We ran ωB97M-V//ωB97X-D3(BJ) on an intermediate in the gas-phase exchange of ligands between ZrF4 and BH3 to give ZrHF3 and BH2F (singlet state, old and new bonds both present) (remark: not checked against measurements) and found that its ΔH_298 with respect to the isolated reactants is -63.2 kJ/mol.
When the reactant complex of the gas-phase protolysis AlCl3 + CH3CH(CH3)OH → Al(CH3CH(CH3)O)Cl2 + HCl (singlet) is calculated with ωB97M-V//ωB97X-D3(BJ) (remark: not checked against measurements), the ΔH_298 with respect to the isolated reactants is -143.7 kJ/mol.
When an intermediate in the gas-phase exchange of ligands between RhF6 and AlCl3 to give RhClF5 and AlCl2F (quartet, whose only reacting bonds are the old Rh-F and the new Al-F) is calculated with PBE0-D3(BJ)//ωB97X-D3(BJ) (remark: not checked against measurements), the ΔH_298 with respect to the isolated reactants is -179.0 kJ/mol.
When the reactant complex of the gas-phase oxidative addition Ru(CH3)Cp(CO) + Si2H6 → Ru(SiH3)2(CH3)Cp(CO) (singlet) is calculated with PW6B95-D3(BJ)//ωB97X-D3(BJ) (remark: not checked against measurements), the ΔH_298 with respect to the isolated reactants is -152.2 kJ/mol.